| compound | symmetry | method | enthalpy of formation [eV/atom] |
|---|---|---|---|
| AlHg2AgTe4 | I-42m | PET-OMat-S (machine-learned potential) | -0.26 |
| LaCaS2 | R-3m | PET-OMat-S (machine-learned potential) | -2.11 |
| W2SiGe | Cmmm | rSCAN | 0.41 |
| Ga4InP5 | I-4m2 | r2SCAN | -0.48 |